orthorhombic MoZr2TaP4 (space group Pmm2, orthorhombic) by HSE → DOS within ~0.2 eV of E_F 0.353 states/eV per atom
cubic Cu3Ir (space group Pm-3m, cubic) by WC (remark: doubtful) → DOS within ~0.2 eV of E_F 0.737 states/eV per atom
Ti4AuInC2 (space group P-6m2) by HSE (remark: doubtful: the average over energy may be far from the value at the Fermi level itself, and can even change the other way) → DOS within ~0.2 eV of E_F 0.540 states/eV per atom
trigonal Ga2AgPt2 (space group P-3m1, trigonal), on the lattice of Pt2ZnGa2 by HSE → DOS within ~0.2 eV of E_F 0.292 states/eV per atom
TaTi3CN (space group Cm) by GGA-PBEsol → DOS within ~0.2 eV of E_F 0.705 states/eV per atom, Drude plasma energy ħω_p averaged over directions 3.787 eV, ⟨ρλ⟩ (orientational average) 11.75 10⁻¹⁶ Ω m²
L12 Ir3V, at 9 GPa by r²SCAN → DOS within ~0.2 eV of E_F 0.467 states/eV per atom, mean Fermi speed 5.345 10⁵ m/s
orthorhombic Al2RhRu2Ti (space group Cmmm, orthorhombic), +1.2% uniaxial strain along [010] by DFT-LDA → DOS within ~0.2 eV of E_F 0.419 states/eV per atom
trigonal SnGe5Si2 (space group P3m1, trigonal) by GFN1-xTB (tight binding) → DOS within ~0.2 eV of E_F 0.083 states/eV per atom
tetragonal GaIr2Hf (space group I4/mmm, tetragonal) by MS0 → DOS within ~0.2 eV of E_F 0.217 states/eV per atom, mean Fermi speed 8.995 10⁵ m/s
Si9C (space group R3m) by DFT-LDA → DOS within ~0.2 eV of E_F 0.079 states/eV per atom
orthorhombic Pd2Mn (space group Immm, orthorhombic) by TPSS (remark: not the ground state) → DOS within ~0.2 eV of E_F 0.567 states/eV per atom, mean Fermi speed 4.891 10⁵ m/s, DOS spin polarization near E_F -18.65 %, largest local magnetic moment (spin contribution) 3.972 Bohr magnetons; vs observed: Pd2Mn (orthorhombic, Pnma): ordered moment 4 μB (powder, for Mn, sample with 32 at% Mn, neutron diffraction)
cubic Al2RuRh (space group Fm-3m, cubic) by r2SCAN+rVV10 → DOS within ~0.2 eV of E_F 0.257 states/eV per atom, mean Fermi speed 8.919 10⁵ m/s
trigonal Cu2InPd3 (space group P-3m1, trigonal) by HSE → DOS within ~0.2 eV of E_F 0.308 states/eV per atom
tetragonal PtRu2Nb (space group P4/mmm, tetragonal), +2.25% shear strain between [100] and [001] by r²SCAN → DOS within ~0.2 eV of E_F 0.702 states/eV per atom, mean Fermi speed 4.905 10⁵ m/s, E_strained − E_unstrained 5.170 meV atom⁻¹, shear stress σ_s 4.996 GPa
rhombohedral CoLa2Ge (space group R3m, rhombohedral) by HSE → DOS within ~0.2 eV of E_F 0.475 states/eV per atom, mean Fermi speed 3.362 10⁵ m/s
rhombohedral GaAg2Sr (space group R-3m, rhombohedral), +0.8% uniaxial strain along [1-100] by OFR2 → DOS within ~0.2 eV of E_F 0.488 states/eV per atom, mean Fermi speed 6.869 10⁵ m/s
cubic Hf4N (space group Pm-3m, cubic) by WC → DOS within ~0.2 eV of E_F 0.855 states/eV per atom
cubic Ag3Pt (space group Pm-3m, cubic), +3% uniaxial strain along [111], other dimensions held by DFT-LDA → DOS within ~0.2 eV of E_F 0.318 states/eV per atom, mean Fermi speed 8.714 10⁵ m/s
orthorhombic Au2GeSSe2 (space group Imm2, orthorhombic) by HSE → DOS within ~0.2 eV of E_F 0.125 states/eV per atom
rhombohedral Bi5Ga2In3 (space group R3m, rhombohedral), on the lattice of In3Ga2Sb5 by r2SCAN+SOC → DOS within ~0.2 eV of E_F 0.084 states/eV per atom
hexagonal NiNbAs (space group P-62m, hexagonal) by MS2 → DOS within ~0.2 eV of E_F 0.568 states/eV per atom
cubic AgPdZrMg (space group F-43m, cubic) by DFT-LDA → DOS within ~0.2 eV of E_F 0.751 states/eV per atom, mean Fermi speed 4.085 10⁵ m/s
monoclinic Ag2Au3 (space group C2/m, monoclinic), -2.4% biaxial strain in the (001) plane by r2SCAN+rVV10 → DOS within ~0.2 eV of E_F 0.264 states/eV per atom, ⟨σ_∥⟩ (tension positive) -2.912 GPa
trigonal Fe7Co2 (space group P-31m, trigonal) by LAK → DOS within ~0.2 eV of E_F 1.513 states/eV per atom
cubic Pt2Nb (space group Fd-3m, cubic), on the lattice of NbCo2 by r²SCAN → DOS within ~0.2 eV of E_F 0.765 states/eV per atom
tetragonal LiY2Mg (space group P4mm, tetragonal) by GGA-PBEsol → DOS within ~0.2 eV of E_F 1.215 states/eV per atom, mean Fermi speed 2.201 10⁵ m/s, Hill-averaged shear modulus G_H 17.52 GPa, VRH-averaged elastic modulus E 44.97 GPa, C11 52.09 GPa, C12 20.88 GPa
rhombohedral SnZrNbSe6 (space group R3, rhombohedral) by GGA-PBEsol → DOS within ~0.2 eV of E_F 0.294 states/eV per atom
tetragonal AgAuSc (space group I4mm, tetragonal), +2% uniaxial strain along [110], other dimensions held by HSE → DOS within ~0.2 eV of E_F 0.288 states/eV per atom, mean Fermi speed 6.749 10⁵ m/s, E_strained − E_unstrained 4.837 meV atom⁻¹, σ (uniaxial, tension positive) 4.022 GPa
Hf2ZrN (space group Immm) by TM → DOS within ~0.2 eV of E_F 0.605 states/eV per atom, mean Fermi speed 3.181 10⁵ m/s
Nb2W3 (space group R-3m) by OFR2 → DOS within ~0.2 eV of E_F 0.496 states/eV per atom
orthorhombic MoTi3 (space group Cmcm, orthorhombic) by r²SCAN → DOS within ~0.2 eV of E_F 1.321 states/eV per atom
MoAlSi (space group Fdd2) by optB88-vdW → DOS within ~0.2 eV of E_F 0.606 states/eV per atom